1. orthorhombic Ba3ZrAs3 (Cmce): r2SCAN+rVV10 energy of formation -1.30 eV per atom
2. orthorhombic ScSeAt (Pmmn): r2SCAN+rVV10 energy of formation -1.61 eV per atom
3. monoclinic NbOICl2 (C2): r2SCAN+rVV10 energy of formation -1.72 eV per atom
4. tetragonal BAsSe4 (I-4): r2SCAN+rVV10 energy of formation -0.07 eV per atom
5. orthorhombic NaLi2IBr2 (Cmc2_1): r2SCAN+rVV10 energy of formation -1.61 eV per atom
6. trigonal BiTiSbO6 (P312): r²SCAN energy of formation -2.09 eV per atom
7. Fe3Pd3Pt2 (Cmmm): r²SCAN energy of formation -0.22 eV per atom
8. monoclinic Sr3HfV2O9 (C2): r2SCAN+U energy of formation -3.19 eV per atom
9. orthorhombic TlFe2Se2 (Cmcm): r²SCAN energy of formation -0.37 eV per atom
10. monoclinic InSbTe2 (P2_1/m): r2SCAN+rVV10 energy of formation -0.18 eV per atom
11. Ni5AlTe2 (I4/mmm): r2SCAN+rVV10 energy of formation -0.34 eV per atom
12. monoclinic Mn(SO4)Cl (C2/c): r2SCAN+U energy of formation -1.57 eV per atom
13. rhombohedral SrAgSCl (R-3m): r2SCAN+rVV10 energy of formation -1.72 eV per atom
14. tetragonal Pd12GaSn3 (P4/mmm): r²SCAN energy of formation -0.48 eV per atom
15. tetragonal ZnGa2Sn2 (P4/mbm): r²SCAN energy of formation 0.18 eV per atom
16. tetragonal Y3AuZn2 (P4/mmm): r²SCAN energy of formation -0.57 eV per atom